Computed values

Task: estimate the TASK result for Si on N's site with added H near the interface of Si3N4 on the polar faces of GaN (Si3N4/GaN interface 1, gallium-polar (0001) orientation of the GaN, 3.9 Å into the GaN) (remark: one site in one model; includes a wider rearrangement of the stack; its depth differs with its charge; the same calculation in HSE06 missed its lab check).
Answer: ε(+4/+3) − E_VBM, GaN 1.04 eV, ε(+3/+2) − E_VBM, GaN 1.24 eV, ε(+2/+1) − E_VBM, GaN 1.87 eV and ε(+1/0) − E_VBM, GaN 2.06 eV

Task: estimate the DD-PBE0 on HSE06 geometries result for a Hf atom occupying an Al lattice site adjacent to a Ti atom occupying an Al lattice site (Hf_Al–Ti_Al) in w-aluminium nitride (charge 0, spin 1, about C1 symmetry, nucleus: Hf with 4 N at 2.02 to 2.09 Å, part of the defect, 2.91 Å from the atom with the most spin).
Answer: atomic spin population (Voronoi partitioning) 0.255 electrons

Task: estimate the r2SCAN meta-GGA result for an In atom (bonded to 5 O; 2.64 Å from the defect) at interstitial H (charge +1; as a hydroxyl; nearest metals Ga at 2.4 Å, In at 2.6 Å, In at 2.7 Å, Zn at 2.8 Å and In at 3.0 Å) in amorphous indium gallium zinc oxide with an atomic ratio of In:Ga:Zn = 3:1:1 (remark: not checked against measurements; a learned potential made the glass; without the cell's charged background, about 0.2 eV higher per unit of positive charge; with the core hole its sign may differ).
Answer: initial-state In 1s core-level shift (CLS) from the mean In binding energy in the defect-free film 0.25 eV and initial-state indium 1s core-electron binding energy minus that of the same atom without the defect -0.07 eV

Task: estimate the PBEsol (partly with r2SCAN force constants) + T-matrix and Boltzmann transport result for Se on O's site in rutile SnO2 (P42/mnm) (neutral, Se relaxed off the site, 1e20 defects/cm³, averaged over directions) (remark: the same calculation in r2SCAN missed its lab check).
Answer: κ_lat(200 K) 37.5 W/m·K, κ_lat(400 K) 20.1 W/m·K and κ_lat(600 K) 13.8 W/m·K

Q: What does HSE06+D3(BJ) give for an O dangling bond (backed by three Hf) with added H near the interface of amorphous HfO2 on monolayer WS2 (1.5 Å into the a-HfO2 from interface 2) (remark: one site in one model; a lower structure may be missing; not checked against measurements)?
A: The passivation reaction energy (negative if exothermic) exchanging atoms with H2 molecules at a Fermi level at mid-gap of monolayer WS2 is -1.63 eV.

Task: estimate the ωB97M-V/SMD//B3LYP-D4 with 12 explicit outer waters result for [Co(H2PO4)2(H2O)4]⁺(aq) (octahedral, singlet, ligand bound by 2 phosphoryl O, protonated at phosphoryl O ×4; ligand, in any protonation state: phosphate).
Answer: total intrinsic atomic orbital (IAO) charge on the outer waters 0.68 e

Q: What does PBEsol on HSE06 geometries give for a Sr atom occupying a Hf lattice site adjacent to a Ti atom occupying a Hf lattice site (Sr_Hf–Ti_Hf) in monoclinic hafnium dioxide (charge -1, spin 1/2, about C1 symmetry, nucleus: Hf with 7 O at 2.04 to 2.21 Å, 2.16 Å from the atom with the most spin) (remark: this charge is never the stable one; the isotropic part lacks core polarization)?
A: The ¹⁷⁷Hf isotropic hyperfine parameter a_iso is -9.38 MHz and the axial part (A∥ − A_iso)/2 of the ¹⁷⁷Hf hyperfine tensor is -0.43 MHz.

Task: estimate the r2SCAN meta-GGA result for diffusion of the O self-interstitial along the Σ13 (510)[001] symmetric tilt grain boundary in rock-salt MgO (q = 0) (remark: this method missed its lab check).
Answer: migration energy along [1-50] 2.79 eV

Q: What does LAK on r2SCAN geometries give for a Ga atom (bonded to 4 O; 3.39 Å from the defect) at interstitial H (charge -1; as a hydroxyl; nearest metals Ga at 2.6 Å, Ga at 2.6 Å, Ga at 2.8 Å, Ga at 3.4 Å and Zn at 3.4 Å) in amorphous indium gallium zinc oxide with an atomic ratio of In:Ga:Zn = 2:3:1 (remark: such values missed their lab check; a learned potential made the glass; it may ionize in a larger cell; metals trap two of the electrons, and in HSE06 such forms are almost never as stable as charge +1)?
A: The ⁷¹Ga quadrupole coupling C_Q (eQV_zz/h) is 25.9 MHz.

Task: estimate the r2SCAN+rVV10//rev-vdW-DF2 result for SiH3SiHSiH3 adsorbed on Si-terminated tetragonal WSi2(112) precovered with 4.8 CH3 per nm² (1.24 nm² cell) (remark: the same calculation in rev-vdW-DF2 missed its lab check on clean surfaces; the layer rearranges into a higher form than its reference, and a lower one may exist).
Answer: E_form using SiH4 gas and H2 gas as references 0.33 eV and change in E_ads with respect to the pristine surface (positive = less strongly bound) 1.48 eV

Q: What does r2SCAN meta-GGA give for the H-N pair (interstitial H and interstitial N) in cubic iridium (Fm-3m) (108-atom host supercell) (remark: not checked against measurements)?
A: The E_bind for the most energetically favourable geometry found (positive if bound) is 0.074 eV.

Task: estimate the TASK result for a germanium vacancy (V_Ge) in the vicinity of the Ge(001)-HfO2 interface (7.5 Å inside the Ge from Ge/HfO2 interface 1 (top (001) face of Ge), site with 4 bonds to Ge) (remark: one site in one model; not converged with the cell's size; an unsure charge correction; the same calculation in HSE06 missed its lab check).
Answer: Hubbard U of the defect level, U_eff, with q = -3 as the middle charge state 0.35 eV